According to r2SCAN, Si diffusion along the Σ5 (001) twist GB in fcc Al (remark: this method missed its lab check) has a substitutional Si energy relative to the most stable Si site there of 0.00 eV, an energy of the Si–vacancy complex on Al sites above the most stable Si configuration there of 0.48 eV and a Si interstitial(cy) energy relative to the Si ground-state configuration there of 0.84 eV.
At the transition-state theory with Eckart tunneling on ωB97M-V//ωB97X-D3(BJ) level, the gas-phase protolysis SiH(CH3)3 + PH3 → CH3SiH(CH3)PH2 + CH4 (remark: this method missed its lab check on rates) shows a log10(k_∞/cm³ molecule⁻¹ s⁻¹) at 100 °C of -52.6, a log10(k_∞/cm³ molecule⁻¹ s⁻¹) at 200 °C of -44.4, a log10(k_∞/cm³ molecule⁻¹ s⁻¹) at 300 °C of -38.9 and a log10(k_∞/cm³ molecule⁻¹ s⁻¹) at 400 °C of -35.0.
At the transition-state theory with Eckart tunneling on PBE0-D3(BJ)//ωB97X-D3(BJ) level, the gas-phase proton-transfer reaction RuO(OH)2F2 + H2O → RuO(OH)3F + HF (remark: the same calculation in ωB97M-V missed its lab check on rates) shows a log10(k_∞/cm³ molecule⁻¹ s⁻¹) at 100 °C of -17.0, a log10(k_∞/cm³ molecule⁻¹ s⁻¹) at 200 °C of -16.3, a log10(k_∞/cm³ molecule⁻¹ s⁻¹) at 300 °C of -15.9 and a log10(k_∞/cm³ molecule⁻¹ s⁻¹) at 400 °C of -15.5.
According to PBEsol on r2SCAN+rVV10 geometries, a free-standing (112) film of 8 cation layers cut from tetragonal (P42/nmc) HfO2 (indexed on a 3.6 × 3.6 × 5.2 Å cell, with 1 × (O replaced by 2 F) on each face per 36 Å² cell) (remark: not checked against measurements; the bare film is only metastable; it may have no barrier to the lower form; only metastable) has an oxygen-to-fluorine substitution energy of the bare film per O replaced by 2 F (reactant HF, byproduct H2O, negative if favorable) of -3.187 eV.